Calculations on the Rh_In defect in ZB InP (ground-state configuration in each charge state) with DD-r2SCAN yield a ΔV_rel (q = -1, EF = EV) of -13.9 Å^3, an Ω_rel for q = -1 with EF at the conduction-band minimum of -27.9 Å^3, a linear strain dependence of the formation energy under in-plane biaxial tension on (001), defect charge -1, Fermi level pinned at the valence band edge of 56 meV/% and a formation energy change per unit tensile strain under [110] uniaxial stress, q = -1, EF at the valence band maximum of 28 meV/%.

Calculations on the (Ruᵢ–v_Al) defect complex in Al₃Ni₂ (space group P3̄m1) (vacancy on the 1a Al site, in a hole beside the vacant site) with r2SCAN yield a relaxation volume V_rel calculated with a supercell of 180 lattice sites of -0.9 Å^3, a separation between the defect atom and its nearest Al neighbour of 2.49 Å, a distance from the Ru defect atom to the center of the vacant site of 2.37 Å and a Bader charge of the Ru defect atom of -2.65 e.

With DD-r2SCAN, we obtain for the (Mg_Hf–v_O) defect complex in ordered Hf₀.₅Zr₀.₅O₂ (space group Pc) (ordered phase of the alloy, minimum-energy defect configuration at each q) (remark: not checked against measurements) a relaxation volume in charge state 0 of 0.3 Å^3, a rate of change of formation energy with (001) in-plane biaxial tensile strain at charge 0 of 63 meV/% and a strain coefficient of the formation energy for uniaxial stress along [100], tension positive, charge state q = 0 of 37 meV/%.

Calculations on the Sc_B defect in cubic BAs (space group F4̄3m) (ground-state configuration in each charge state) with HSE06 (remark: not checked against measurements) yield a ΔV_rel (q = +1, EF = EV) of 20.1 Å^3, an Ω_rel for q = +1 with EF at the conduction-band minimum of 19.0 Å^3, a linear strain dependence of the formation energy under in-plane biaxial tension on (001), defect charge +1, Fermi level pinned at the valence band edge of -278 meV/%, a strain derivative of the defect formation energy for uniaxial stress along [110] (tensile strain positive), charge state +1, EF at the VBM, minimum over defect orientations of -190 meV/% and a max. dE_f/dε over orientations (uniaxial stress ∥ [110], tensile ε > 0, q = +1, EF = E_VBM) of -83 meV/%.

With r2SCAN, we obtain for the (Mg_Hf–Sc_Hf) defect complex in monoclinic HfO₂ (ground-state configuration in each charge state) (remark: the pair may not be bound; not checked against measurements) a ΔV_rel (q = -3, EF = EV) of 4.9 Å^3, an Ω_rel for q = -3 with EF at the conduction-band minimum of 2.3 Å^3, a linear strain dependence of the formation energy under in-plane biaxial tension on (001), defect charge -3, Fermi level pinned at the valence band edge of -95 meV/% and a formation energy change per unit tensile strain under [100] uniaxial stress, q = -3, EF at the valence band maximum of -139 meV/%.

With HSE06, we obtain for the (Mg_C–Cᵢ) defect complex in C (space group Fd3̄m) (ground-state configuration in each charge state) a ΔV_rel (q = -1, EF = EV) of 19.2 Å^3, an Ω_rel for q = -1 with EF at the conduction-band minimum of 18.3 Å^3, a lowest (most negative or least positive) strain derivative of the formation energy among defect orientations, (001) biaxial tension, charge state -1, Fermi level at the valence band maximum of -1194 meV/%, a maximum dE_f/dε over defect orientations for biaxial tensile strain in the (001) plane, q = -1, EF at the VBM of -588 meV/%, a strain derivative of the defect formation energy for uniaxial stress along [110] (tensile strain positive), charge state -1, EF at the VBM, minimum over defect orientations of -649 meV/% and a max. dE_f/dε over orientations (uniaxial stress ∥ [110], tensile ε > 0, q = -1, EF = E_VBM) of -232 meV/%.

Calculations on the (Ge_Al–Zn_Al) defect complex in α-Al₂O₃ (ground-state configuration in each charge state) with r2SCAN (remark: not checked against measurements) yield a ΔV_rel (q = +1, EF = EV) of 6.0 Å^3 and an Ω_rel for q = +1 with EF at the conduction-band minimum of 13.9 Å^3.

With DD-r2SCAN, we obtain for the (Zr_Y–v_Y) defect complex in cubic Y₂O₃ (ground-state configuration in each charge state) (remark: not checked against measurements) a ΔV_rel (q = -2, EF = EV) of 3.2 Å^3, an Ω_rel for q = -2 with EF at the conduction-band minimum of -6.1 Å^3, a lowest (most negative or least positive) strain derivative of the formation energy among defect orientations, (001) biaxial tension, charge state -2, Fermi level at the valence band maximum of -61 meV/%, a maximum dE_f/dε over defect orientations for biaxial tensile strain in the (001) plane, q = -2, EF at the VBM of -7 meV/%, a strain derivative of the defect formation energy for uniaxial stress along [110] (tensile strain positive), charge state -2, EF at the VBM, minimum over defect orientations of -67 meV/% and a max. dE_f/dε over orientations (uniaxial stress ∥ [110], tensile ε > 0, q = -2, EF = E_VBM) of 46 meV/%.